Calculated properties

Compound  Space group  Theory  Result
Fe2OsCl8  P1, #1  r²SCAN+U+rVV10  electrons per atom (filled shells, Fe 3d) 6.2; band centre from the valence band top (filled shells, Fe 3d) -3.70 eV; electrons per atom (filled shells, Os 5d) 6.1; band centre from the valence band top (filled shells, Os 5d) -3.31 eV; electrons per atom (filled shells, Cl 3p) 5.4; band centre from the valence band top (filled shells, Cl 3p) -3.19 eV
MgPt  Pm-3m  DFT-r2SCAN  electrons per atom (filled shells, Pt 5d) 9.4; band centre from the Fermi level (filled shells, Pt 5d) -3.45 eV
Mn4(C2O4)(PO4)2·2H2O  P21/c  r²SCAN+U+rVV10  electrons per atom (filled shells, Mn 3d) 5.2; band centre from the valence band top (filled shells, Mn 3d) -2.28 eV; electrons per atom (filled shells, H 1s) 0.4; band centre from the valence band top (filled shells, H 1s) -8.28 eV; electrons per atom (filled shells, C 2p) 1.5; band centre from the valence band top (filled shells, C 2p) -6.82 eV
HfZr5Ru6  Immm, #71  DFT-r2SCAN  electrons per atom (filled shells, Hf 5d) 2.8; band centre from the Fermi level (filled shells, Hf 5d) -3.01 eV; electrons per atom (filled shells, Zr 4d) 2.9; band centre from the Fermi level (filled shells, Zr 4d) -3.00 eV; electrons per atom (filled shells, Ru 4d) 7.4; band centre from the Fermi level (filled shells, Ru 4d) -2.84 eV